Crystal	Case	Method	I off-centering distance d_off [Å]
4H-silicon carbide	I incorporated on the C sublattice, polytype 4H, h site of the C sublattice, defect charge +3	r2SCAN	0.03